With r²SCAN, we obtain for V substituting for Ti (site 3 of 4) in HfZr3Ti4N8 (R3m) (8.33% V) a lattice constant a of 3.120 angstrom, a c-axis lattice parameter of 60.94 angstrom, an average distance from the impurity site to the 6 nearest atoms of 2.164 angstrom and a ΔV_atom/V_atom of -0.328 %.

Calculations on the tetragonal ScPt5Zn4 (101) surface (P4/mmm) (11.4 Å slab) with r²SCAN yield a γ_surf of 1.73 J m⁻².

With GGA-PBEsol, we obtain for a neutral H interstitial in Mg7In2 (P-31m) (27-atom cell, In-rich) an energy of formation of -0.04 eV.

With GW (G₀W₀@r²SCAN), we obtain for phosphorus on the oxygen site (3-fold site) in monoclinic CaMgAsO4F (C2/c) (12.5% P-doped) a calculated energy separation between the highest filled and lowest empty states of 2.424 eV.

With GGA-PBEsol, we obtain for gallium on the carbon site (site 1 of 3) in triclinic Cu2C3S3 (P-1) (substituted fraction x = 1/12) a ΔE_sub of 1.26 eV.

Calculations on Ta2W (I4/mmm) with r²SCAN+SOC yield a mean atomic volume of 17.2 Å³ per atom.

Calculations on the hexagonal Zr4ZnGaC2 (11-20) surface (P-6m2) (6.6 Å slab) with EV93 yield an E_vac − EF of 2.58 eV.

Calculations on the (010) surface of Co7Ga3 (C2/m) (4.0 Å film) with PBEsol+DMFT yield a largest persistent d-electron local moment in the paramagnet of 1.614 Bohr magnetons and a largest instantaneous d-electron local moment of 1.880 Bohr magnetons.

With PET-OMat-S (machine-learned potential), we obtain for a neutral missing nitrogen atom in hexagonal Zr3InN2 (P63/mmc) (36-atom supercell, referenced to the pure elements) an energy of formation of 3.55 eV.

Calculations on the rhombohedral Ir3Co4 (11-20) surface (R-3m) (5.2 Å slab) with SevenNet-l3i5 (machine-learned potential) yield a γ_surf of 2.92 J m⁻².

With PBEsol+DMFT, we obtain for Na substituting for Fe in FeCo2Ga (Fm-3m) (1 in 8) a largest persistent d-electron local moment in the paramagnet of 2.575 Bohr magnetons and a largest instantaneous d-electron local moment of 2.786 Bohr magnetons.

Calculations on Hf2NbCN2 (I4mm) with GGA-PBEsol yield a bulk elastic modulus of 284 GPa.

Calculations on a neutral lithium-on-cadmium antisite in cubic Rb2LiCdF6 (Fm-3m) (40-atom supercell, referenced to the pure elements) with HSE (remark: doubtful: it includes the strain energy of another functional's geometry) yield an energy of formation of 3.12 eV.

With HSE, we obtain for a neutral W vacancy (site 3 of 3) in W3Rh5 (Amm2) (32-atom cell, Rh-rich) (remark: doubtful: it includes the strain energy of another functional's geometry) an energy of formation of 1.80 eV.

With AM05, we obtain for majindeite (Mg2Mo3O8) (remark: doubtful: it includes the strain energy of another functional's geometry) a heat of formation of -2.16 eV/atom.

Calculations on tetragonal ordered Zr2.5Ti0.5TaN (I4/mmm) with GGA-PBEsol yield a polycrystalline transverse sound velocity of 3.178 km s⁻¹ and a Debye temperature from elastic wave velocities of 409.9 K.

Calculations on a neutral hydrogen interstitial in tetragonal CaLa6Te8 (I4/mmm) (periodic cell with 30 atoms) with r²SCAN+SOC (remark: doubtful) yield a DOS within ~0.4 eV of EF of 0.407 states/eV per atom.

Calculations on lithium on the copper site in rhombohedral TiNb3Co7Cu (R3m) (substituted fraction x = 1/4) with GGA-PBEsol yield a ΔE_sub of 0.66 eV.

Calculations on the tetragonal CuAl8 (100) surface (I4/mmm) (8.4 Å slab) with HISS yield a DOS within ~0.2 eV of EF of 0.244 states/eV per atom.

Calculations on a neutral missing nickel atom (site 2 of 5) in tetragonal MnNi14Sn (P4/mmm) (32-atom supercell, referenced to the pure elements) with GGA-PBEsol yield an energy of formation of 1.58 eV.

With PBE0, we obtain for a neutral copper interstitial in tetragonal Rb3AlF6 (I4/m) (periodic cell with 30 atoms) (remark: doubtful: the run may have ended in a false, metastable or unconverged electronic or spin state) a calculated width of the largest electronic gap close to EF of 2.637 eV, a calculated energy separation between the highest filled and lowest empty states of 0.000 eV, a net μ_spin per cell of 0.500 Bohr magnetons and a maximum spin magnetic moment on a single atom of 0.140 Bohr magnetons.

With LAK, we obtain for Cd4Se2STe (Cm) an electron effective mass of 0.13 m_0.

Calculations on monoclinic Ca2Zn3Al (Cm) with LDA yield a calculated band-gap energy of 0.00 eV.

Calculations on a neutral missing ruthenium atom (site 2 of 2) in tetragonal Nb5Ru3 (P4/mmm) (supercell size: 32 atoms, chemical potential limit: Ru-rich) with mBEEF (remark: doubtful: it includes the strain energy of another functional's geometry) yield an energy of formation of 1.85 eV.

With MACE-MPA-0 (machine-learned potential), we obtain for monoclinic Nb4Ru (C2/m) a heat of formation of -0.12 eV/atom.

With r²SCAN, we obtain for tetragonal ordered Nb2Se0.25S0.75 (I4mm) (remark: doubtful: it includes the strain energy of another functional's geometry) an enthalpy of mixing ΔH_mix from the P4/nmm end members Nb2Se and Nb2S of 2.598 meV atom⁻¹.

Calculations on trigonal Ta3MoN2 (P3m1) with r²SCAN yield a DOS within ~0.4 eV of EF of 0.497 states/eV per atom.

Calculations on V3W (P4/mmm) with HSE yield a DOS within ~0.4 eV of EF of 1.077 states/eV per atom.

With GGA-PBEsol, we obtain for monoclinic Ba2SrAg3O6 (C2/m) (remark: doubtful: it relaxed to a cell whose proportions differ from the given one's by over 8%) a calculated band-gap energy of 0.00 eV.

With GGA-PBEsol, we obtain for barium on the titanium site in tetragonal perovskite PbTiO3 (substituted fraction x = 1/8) a lattice constant a of 3.811 angstrom, a c-axis lattice parameter of 4.873 angstrom, an average distance from the impurity site to the 5 nearest atoms of 2.526 angstrom and a ΔV_atom/V_atom of 11.43 %.

With LDA, we obtain for orthorhombic Pd4Hg3 (Immm) a DOS within ~0.4 eV of EF of 0.384 states/eV per atom.

Calculations on BaSb2Al2O7 (R32) with MS2 (remark: doubtful: it includes the strain energy of another functional's geometry) yield a heat of formation of -2.52 eV/atom.